DFT results

Compound  Theory  ΔH_rxn at 298 K [kJ mol⁻¹]
gas-phase reaction between SnCl4 and SiH2 yielding the insertion product Sn(SiH2Cl)Cl3  CCSD(T)//ωB97X-D3(BJ)  -267.6
the gas-phase protolysis SiH4 + HI → SiH3I + H2  r2SCAN-D4//ωB97X-D3(BJ)  -66.9